Computed values

Crystal  Space group  Case  Theory  Remark  Net spin moment of the cell [μB]
tetragonal MoMn$_{2}$Ga  P4/mmm  tungsten atom occupying a molybdenum lattice site ($\mathrm{W_{Mo}}$), 12.5% W doping  GGA-PBEsol  doubtful  5.109